DFT results

Formula, System, Theory, Remark, Bader charge q_mol of the molecule [e], Intramolecular bond distance [Å], Maximum displacement d_max of any glass atom [Å], Distortion energy of the glass matrix [eV]
amorphous SiO_x (x = 1.75) in a supercell of composition Si40O70, "one N2 molecule, at one cell's bottleneck, in a ring of 8 Si and 8 O atoms, centred 2.34 Å from the nearest atom of the undisturbed glass, closest contact N to O 2.64 Å, at the transition state", r2SCAN+rVV10, the glass is a bond-switching model, -0.01, 1.111, 0.33, 0.17